DFT results

Formula, Symmetry, System, Method, Remark, Result
BAs, F-43m, "in compression along [111], other stresses relaxed", PBEsol, -, true compressive stress (at 0.8% compressive strain) 2.70 GPa; true compressive stress (at 2% compressive strain) 6.91 GPa; true compressive stress (at 4% compressive strain) 14.4 GPa; true compressive stress (at 6% compressive strain) 22.3 GPa; true compressive stress (at 8% compressive strain) 30.5 GPa; true compressive stress (at 10% compressive strain) 39.0 GPa
Rh, Fm-3m, "in compression along [110], other stresses relaxed", PBEsol, -, true compressive stress (at 0.8% compressive strain) 3.84 GPa; true compressive stress (at 2% compressive strain) 10.2 GPa; true compressive stress (at 4% compressive strain) 22.5 GPa; true compressive stress (at 6% compressive strain) 37.0 GPa; true compressive stress (at 8% compressive strain) 53.6 GPa; true compressive stress (at 10% compressive strain) 72.2 GPa
NbN, "Fm-3m, cubic", "under uniaxial compression along [100], all other stress components relaxed", RPBE, "in r2SCAN the structure is unstable, or nearly so, even before it's strained", true compressive stress (at 0.8% compressive strain) 4.90 GPa; true compressive stress (at 2% compressive strain) 12.9 GPa; true compressive stress (at 4% compressive strain) 28.3 GPa; true compressive stress (at 6% compressive strain) 48.4 GPa; true compressive stress (at 8% compressive strain) 71.3 GPa; true compressive stress (at 10% compressive strain) 100.2 GPa
GeTe, "R3m, rhombohedral", "polar rhombohedral structure, in compression along [0001], other stresses relaxed", RPBE, past the first instability in r2SCAN, true compressive stress (at 20% compressive strain) 5.54 GPa; true compressive stress (at 22% compressive strain) 5.63 GPa; true compressive stress (at 24% compressive strain) 5.76 GPa; true compressive stress (at 26% compressive strain) 6.01 GPa; true compressive stress (at 28% compressive strain) 6.24 GPa; true compressive stress (at 30% compressive strain) 6.47 GPa
NbAl3, I4/mmm, "D022 structure, in compression along [100], other stresses relaxed", PBEsol, past the first instability in r2SCAN, true compressive stress (at 12% compressive strain) 22.0 GPa; true compressive stress (at 12.5% compressive strain) 21.9 GPa; true compressive stress (at 13% compressive strain) 20.9 GPa; true compressive stress (at 14% compressive strain) 17.1 GPa